SrAuP (100) in I4_1md (d_slab = 4.3 Å) was studied in rev-vdW-DF2 (remark: doubtful: it includes the strain energy of another functional's geometry), where its surface energy per unit area equals 1.0 J m⁻². The (110) surface of Ba3Au in Cmcm (4.2 Å film) was studied in DFT (r2SCAN), where its surface energy per unit area equals 0.4 J m⁻². Within DFT-PBEsol, MnFe2PtNi12 in I4/mmm is found to have an electronic density of states near the Fermi level (within about 0.4 eV) of 1.032 states/eV per atom, a near-E_F spin polarization of -37.12 % and a largest atomic spin magnetic moment of 3.376 μB. Within hybrid DFT (HSE06), the (110) surface of InSn in I41/amd (5.1 Å film) is found to have a vacuum work function of 4.2 eV. L12 Pt3Pb in Pm-3m was studied in rSCAN, where its electronic density of states near the Fermi level (within about 0.4 eV) equals 0.319 states/eV per atom. The (11-20) surface of MoCo3Si5 in P3m1 (5.7 Å film) was studied in DFT-PBEsol, where its electronic density of states near the Fermi level (within about 0.2 eV) equals 0.593 states/eV per atom. The point defect V_Ru× (site 3 of 3) in Ru5Al6 in C2/m (33-atom supercell) was studied in r2SCAN+D3(BJ)-ATM, where its electronic density of states near the Fermi level (within about 0.4 eV) equals 0.555 states/eV per atom. Within DFT-PBEsol, a slab cut parallel to the (010) plane of PtNi2 (thickness ≈ 11 Å, Pd substituted for the outermost Ni) is found to have an average nearest-neighbor distance ⟨d_NN⟩ of 2.533 Å, a vertical distance between the top and bottom atoms of 9.365 Å and a nearest-neighbor distance between a substituted site and the rest of the film of 2.575 Å. SnHfBr6 in C2/m was studied in MS0, where its theoretical band gap equals 2.5 eV. Within r2SCAN+rVV10, ScZrRuCo in F-43m is found to have an electronic density of states near the Fermi level (within about 0.2 eV) of 0.427 states/eV per atom and a Fermi velocity averaged over the Fermi surface of 3.566 10⁵ m/s. Within DFT-PBEsol, the (10-10) surface of TaTi2C3 in P-3m1 (10.7 Å film) is found to have a vacuum work function of 4.1 eV. Within DFT (LDA), the (100) surface of SrPdZnGe2 in I-4m2 (8.5 Å film) (remark: doubtful: it includes the strain energy of another functional's geometry) is found to have a surface energy per unit area of 1.1 J m⁻².